Calculated properties

PBEsol run on CoPt3Al4 (R3), at 1.5 GPa finished: volume = 13.7 Å³/atom
HSE06+D3 run on B1 Se1 (Fmm2, #42) finished: volume = 16.6 Å³/atom
EAM (force field) run on Ti3Mg2 (R-3m), -0.8% biaxial strain in the (0001) plane finished: volume = 19.2 Å³/atom
r2SCAN run on Ge2 S2 Sn1 Te1 (Cm, #8) (remark: doubtful: it relaxed to a cell whose proportions differ from the given one's by over 8%) finished: volume = 25.0 Å³/atom
PBEsol+D3(BJ) run on CH5NO2 (Pc, #7), at 2 GPa finished: volume = 7.7 Å³/atom
r2SCAN run on Cd1 O3 Sr2 (P-3m1, #164) finished: volume = 15.7 Å³/atom
HSE12 run on Hf1 N6 Ti4 Zr1 (P3m1, #156) finished: volume = 10.1 Å³/atom
r2SCAN+SOC run on In1 Mg1 Pt2 (P4/mmm, #123) finished: volume = 16.5 Å³/atom
r2SCAN run on Rb3WS4 (I-43m) finished: volume = 32.1 Å³/atom
PET-OMat-S (machine-learned potential) run on Ga2Al2P3Sb (R3m) finished: volume = 23.0 Å³/atom
r2SCAN+rVV10 run on Au1 Cu1 F4 (C2/m, #12) finished: volume = 13.2 Å³/atom
mBEEF run on ordered In0.75Ga0.25P0.5As0.5 (P3m1, #156) finished: volume = 25.9 Å³/atom